Computed values

HSE06 ΔSCF on r2SCAN+rVV10 geometries run on hydroxylated m-ZrO2(001) at a bridging OH coverage of 7.5 nm⁻², N atom (in C6H16HfN2; bonded to 2 C and Hf, and to Zr of the surface) of the adsorbed product of the step O-H* + O-Hf(NEtMe)3* → (O)2Hf(NEtMe)2* + HNEtMe (earlier: Hf(NEtMe)4 binds at O-H and loses NEtMe as HNEtMe), adsorbed at an areal density of 0.93/nm² (remark: not checked against measurements; the product may have lower forms) finished: XPS chemical shift of N 1s referenced to N bonded to 2 C and one Hf in TEMAHf vapor = -0.01 eV
PBEsol ΔSCF on r2SCAN+rVV10 geometries run on α-cristobalite SiO2(101) surface with 4.9 single silanol groups per nm², N atom (in C8H23HfN4; bonded to 2 C and Hf; one of 2 alike) of the adsorbed product of the step O-Hf(NEtMe)3* + Me2NNH2 → O-Hf(NEtMe)2(NHNMe2)* + HNEtMe (earlier: Hf(NEtMe)4 binds at O-H and loses NEtMe as HNEtMe), adsorbed at an areal density of 0.61/nm² (remark: not checked against measurements; the product may have lower forms) finished: XPS chemical shift of N 1s referenced to N bonded to 2 C and one Hf in TEMAHf vapor = -0.14 eV
PBEsol ΔSCF on HSE06 geometries run on polar-oriented Al0.25Ga0.75N with Si3N4 overlayers, N atom (bonded to 1 H at 1.02 Å and 2 Si at 1.75 to 1.81 Å; 2.7 Å from the defect's centre; 2.2 Å into the amorphous Si3N4 from the interface at the N face (000-1) of Al0.25Ga0.75N) at an N vacancy (charge 0; spin moment 1 μB; 3.7 Å into the amorphous Si3N4 from the interface at the N face (000-1) of Al0.25Ga0.75N) in a stack (remark: atoms' shifts narrowly missed their lab check; one small model of the interface; the mean of any spin-split line; the carrier is trapped on other atoms nearby; includes this model's interface dipole) finished: N 1s XPS chemical shift relative to the average binding energy inside defect-free Al0.25Ga0.75N = 0.50 eV
HSE06 ΔSCF on r2SCAN+rVV10 geometries run on hydroxylated monoclinic HfO2(-111), with 2.3 terminal OH and 2.3 bridging OH per nm², N atom (bonded to 2 C and Hf, and to Hf of the surface) of intact adsorbed HfCp(NMe2)3, coverage 0.76 per nm² (remark: not checked against measurements) finished: N 1s CLS referenced to N bonded to 2 C and Hf in free CpHf(NMe2)3, average of 3 like atoms = 0.75 eV
r2SCAN ΔSCF on r2SCAN+rVV10 geometries run on OH/NH-terminated β-Si3N4(0001) with 6.0 OH nm⁻² and 6.0 NH nm⁻², N atom (in C11H24N3Zr; bonded to 2 C and Zr; N-C 1.45 Å, N-Zr 2.06 Å) of reacted ZrCp(NMe2)3 (turned into C11H24N3Zr (with H from the slab, on O)), adsorbed at an areal density of 0.67/nm² (remark: not checked against measurements; the surface is metastable, as it has a lower form; other products may be lower) finished: shift in N 1s binding energy from N bonded to 2 C and Zr in gas-phase ZrCp(NMe2)3 (mean over 3 atoms) = 0.03 eV, initial-state part of the N 1s shift (relative to N bonded to 2 C and Zr in gaseous ZrCp(NMe2)3, a mean over 3 such atoms) = 0.95 eV, final-state (screening) part of the N 1s shift (relative to N bonded to 2 C and Zr in gaseous ZrCp(NMe2)3, a mean over 3 such atoms) = -0.92 eV
PBEsol ΔSCF on r2SCAN geometries run on AlN, Au_{Al} center, charge -2, atom: N with 3 Al at 1.82 Å and 1 Au at 2.21 Å, 2.2 Å from the defect (remark: such values missed their lab check) finished: N 1s BE shift vs. pristine crystal = -1.46 eV
HSE06 ΔSCF on r2SCAN+rVV10 geometries run on bare Si0.5Ge0.5(100), with buckled dimers (p(2×2)), N atom (bonded to 3 Si, and to Si of the surface) of intact adsorbed trisilylamine, coverage 0.82 per nm² (remark: not checked against measurements; one random arrangement of the alloy; at best metastable, as a reacted form is lower) finished: shift in N 1s core ionisation energy relative to nitrogen attached to 3 Si in SiH3(NSi2H6) gas = 0.27 eV
r2SCAN ΔSCF on HSE06 geometries run on polar-oriented GaN with Si3N4 overlayers, N atom (bonded to 3 Ga at 1.84 to 1.86 Å; 2.6 Å from the defect's centre; 0.9 Å into the GaN from the interface at the N face (000-1) of GaN) at interstitial H (charge -1; 1.0 Å into the amorphous Si3N4 from the interface at the N face (000-1) of GaN) in a stack (remark: atoms' shifts narrowly missed their lab check; one small model of the interface) finished: N 1s core-level shift (CLS) referenced to the same atom in the defect-free cell = -0.38 eV
HSE06 ΔSCF on r2SCAN+rVV10 geometries run on hydroxylated α-Al2O3(0001), with 15.3 bridging OH per nm², N atom (in a molecule with no bond to the surface; bonded to C and Mo; one of 2 alike) of intact adsorbed Mo(NtBu)2(NMe2)2, coverage 0.73 per nm² (remark: not checked against measurements) finished: core-level N 1s binding-energy shift (relative to N bonded to C and Mo in gaseous Mo(NtBu)2(NMe2)2) = -0.64 eV
PBEsol ΔSCF on r2SCAN geometries run on h-BN in P63/mmc, Al on B's site next to C on B's site, at the measured lattice, charge -1, atom: N with 1 C at 1.31 Å, 1 B at 1.46 Å and 1 Al at 1.87 Å, 1.3 Å from the defect (remark: such values missed their lab check) finished: N 1s BE shift vs. pristine crystal = -0.76 eV